Computed values

compound & symmetry & case & theory & mean tensile surface stress (τ$_{11}$ + τ$_{22}$)/2 [N/m] \\
\hline
CaCo2Si2 & I4/mmm & (101) surface, ending in half a plane of Ca over Co & r²SCAN & 1.0 \\
Ca$_{3}$Ga$_{2}$P$_{4}$(110) & C2/c, No. 15 & terminated by Ca over P & r²SCAN & 0.5 \\
Co4Ni & I4/m & (121) surface, ending in Co4Ni over Co4Ni & r²SCAN & 2.3 \\
ordered Ba$_{0.5}$Sr$_{0.5}$Ag(100) & Amm2, No. 38 & terminated by a half-occupied layer of SrAg over BaAg & r²SCAN & 0.1 \\
Y$_{2}$CS(10$\bar{1}$4) & R$\bar{3}$m, No. 166 & terminated by Y over CS & r²SCAN & 1.8 \\
KGaBr$_{4}$(11$\bar{2}$0) & R3c, No. 161 & terminated by a half-occupied layer of Br over a half-occupied layer of Br and K & r2SCAN+rVV10 & 0.2 \\
GaV2O5 & P-1 & (01-1) surface, ending in Ga over half a plane of O, O and V & r²SCAN & -0.5 \\
LuCo$_{2}$Ge$_{2}$(001) & I4/mmm, No. 139 & terminated by a half-occupied layer of Lu over Ge & r²SCAN & 0.7 \\
Nb$_{2}$VC$_{2}$(20$\bar{1}$) & C2/m, No. 12 & terminated by Nb over NbC$_{2}$ & r²SCAN & 3.6 \\
Ag$_{2}$SnTeS$_{2}$(100) & Cmc2$_{1}$, No. 36 & terminated by Ag over S & r2SCAN+rVV10 & -0.4 \\
K$_{4}$P$_{2}$S$_{6}$·4H$_{2}$O(011) & P2$_{1}$/c, No. 14 & terminated by H over O & r²SCAN & 0.2 \\
La$_{2}$Y$_{3}$Pd$_{2}$(100) & C2/m, No. 12 & terminated by a half-occupied layer of Y over Y and LaPd & r²SCAN & 0.4 \\
Sc$_{5}$In$_{2}$Te$_{2}$(100) & Cmce, No. 64 & terminated by Te over 2 Sc & r²SCAN & 1.3 \\
Hf$_{4}$NbC$_{5}$(10$\bar{1}$10) & R$\bar{3}$m, No. 166 & terminated by Hf$_{4}$NbC$_{5}$ over Hf$_{4}$NbC$_{5}$ & r²SCAN & 3.2 \\
Nb$_{8}$Ru(101) & I4/mmm, No. 139 & terminated by a half-occupied layer of Nb$_{2}$Ru over 3 Nb & r²SCAN & 2.2 \\
Sr$_{2}$SiO$_{4}$(111) & Fddd, No. 70 & terminated by Sr over O & r²SCAN & 0.8 \\